We ran PBEsol on Al-site Ga (Ga_{Al}) (5-fold site) in LaCoAl₆ in P4/mmm, No. 123 (1 in 24) and found that its ΔE_sub is -0.58 eV.

We ran r2SCAN on Sc substituting for Hf in HfWSi in Pnma (1 in 8) and found that its ΔE_sub is 0.06 eV.

We ran r2SCAN on Ta-site Zr (Zr_{Ta}) in ScTaFe₄ in F-43m, No. 216 (1 in 4) and found that its ΔE_sub is -0.50 eV.

When P substituting for O (site 2 of 3) in BaSn2O3 in Pca21 (1 in 12) is calculated with HSE06 (remark: doubtful: it includes the strain energy of another functional's geometry), the ΔE_sub is 4.17 eV.

We ran HSE06 on Ga substituting for Cd in AgCuCdGeSe4 in I-4 (1 in 4) (remark: doubtful: it includes the strain energy of another functional's geometry) and found that its ΔE_sub is 0.92 eV.

We ran PBEsol on C-site S (S_{C}) (next to 4 Nb and 2 V) in Nb₄VC₅ in C2/m, No. 12 (1 in 15) and found that its ΔE_sub is -0.15 eV.

We ran HSE06 on As-site Bi (Bi_{As}) (site 3 of 3) in Ga₇P₂As₅ in I-4m2, No. 119 (1 in 10) (remark: doubtful: it includes the strain energy of another functional's geometry) and found that its ΔE_sub is 1.41 eV.

We ran r2SCAN on Fe substituting for Ge (5-fold site) in Ru2Ge3 in P-4c2 (1 in 24) and found that its ΔE_sub is 2.06 eV.

We ran LDA on In-site Hg (Hg_{In}) in InGaZnO₄ in R3m, No. 160 (1 in 4) (remark: doubtful: it includes the strain energy of another functional's geometry) and found that its ΔE_sub is 4.45 eV.

When Sb-site Te (Te_{Sb}) (next to 3 Al and 1 Ga) in ordered Ga₀.₂₅Al₀.₇₅Sb in Pmm2, No. 25 (1 in 16) is calculated with PET-OMAD-S (machine-learned potential), the ΔE_sub is -0.37 eV.

When Ta-site Nb (Nb_{Ta}) (next to 8 Co and 4 Ru) in Ta₂Ru₃Co₃ in P-4m2, No. 115 (1 in 8) is calculated with LDA (remark: doubtful: it includes the strain energy of another functional's geometry), the ΔE_sub is 0.34 eV.

We ran r2SCAN on Au substituting for Pt in C15 LaPt2 in Fd-3m (1 in 16) and found that its ΔE_sub is 0.95 eV.